Computed values

alpha-aluminum(III) oxide (#167), sulfur atom occupying an oxygen lattice site (S(O)) | r2SCAN with HSE06 band edges (remark: further charges may be stable) | emission bandwidth at 300 K for electron capture by a center of charge +1 0.74 eV
AsP5 (#8), silicon atom occupying a phosphorus lattice site (Si(P)), 2a (0.6, 0, 0.7), allowed μi giving the lowest defect ΔHf | r2SCAN+rVV10 with HSE06 band edges | formation energy in the 0 charge state with the Fermi level at the valence band maximum 1.17 eV | formation energy in the -1 charge state with the Fermi level at the valence band maximum 1.23 eV
Li2FeSiO4 (Pmn21), (010) surface, ending in 2 Li over 2 O | r2SCAN+U | surface relaxation Δz of the outer Li atoms (relative to the slab center, outward positive) -0.17 Å
fergusonite cerium orthoniobate, (11-1) slab, O-terminated, with Nb beneath | r2SCAN+U | surface formation energy 1.2 J/m^2
chalcopyrite silver indium ditelluride, antisite silver on the indium sublattice (Ag(In)), at the allowed chemical potentials that minimize its formation energy | r2SCAN+rVV10 with HSE06 band edges | formation energy in the 0 charge state with the Fermi level at the valence band maximum 1.30 eV | formation energy in the -1 charge state with the Fermi level at the valence band maximum 1.42 eV | formation energy in the -2 charge state with the Fermi level at the valence band maximum 1.86 eV
Cu2MgSiSe2S2 (Fmm2), S vacancy | DD-RSH-CAM | (0/+2) level relative to the valence band maximum 0.87 eV | (0/+2) level's depth below the conduction band minimum 2.14 eV | (-1/0) level relative to the valence band maximum 2.31 eV | (-1/0) level's depth below the conduction band minimum 0.70 eV | (-2/-1) level relative to the valence band maximum 2.67 eV | (-2/-1) level's depth below the conduction band minimum 0.33 eV
SiC, K migration by the interstitial mechanism, 4H, charge +1 | RPA+ on HSE06's orbitals (remark: r2SCAN's barrier changed by -0.42 eV from the smaller supercell to the larger, so it may not be converged in the cell's size; At the highest saddle the closed shell isn't the lowest electronic state; r2SCAN's value in the smaller cell, where this and the later corrections are taken, differs from the larger cell's by 0.43 eV; this method missed its lab check) | migration energy barrier Em within the (0 0 1) plane 1.98 eV
AgSbCl6 (#12) | r2SCAN+rVV10 | monolayer electron affinity 5.69 eV | layer height h from lowest to highest nucleus 3.43 Å | layer-to-layer distance in the crystal 5.33 Å | shortest interatomic distance between layers 3.63 Å